Computed values

HSE06 hybrid DFT gives Zr2Cd in P63/mmc (on the lattice of Zr2In) a calculated band gap of 0.00 eV.

DFT (PBEsol) predicts that tetragonal Ga<sub>2</sub>ZnLa in P4/mmm has a formation energy of -0.36 eV/atom.

HISS+SOC predicts that monoclinic Cd<sub>2</sub>Si<sub>2</sub>PSbAs<sub>2</sub> in C2 has a volume of 24.3 Å³/atom.

DFT-LDA predicts that NiAs-type magnesium selenide ((0001) plane strained biaxially by +3%) has a calculated smallest direct gap of 1.684 eV. When unstrained MgSe (zinc blende, F-43m) is measured, the band gap is 4.05 eV (300 K).